SnGeBi2Sb2Se8, sheet by PBEsol → calculated Eg 0.0 eV
ZrPtGe2 (Pmn21), (100) surface, 8.2 Å film by PBE → work function φ 4.1 eV
(110)-oriented cubic AgCd surface (Pm-3m, cubic), t_film = 7.0 Å by r²SCAN → calculated Eg 0.0 eV [experiment: bulk AgCd (Pm-3m): band gap 0 eV (metallic, no gap)]
MnP-type PdGe (Pnma), (010) surface, 7.1 Å film by PBEsol → specific surface energy 1.4 J/m²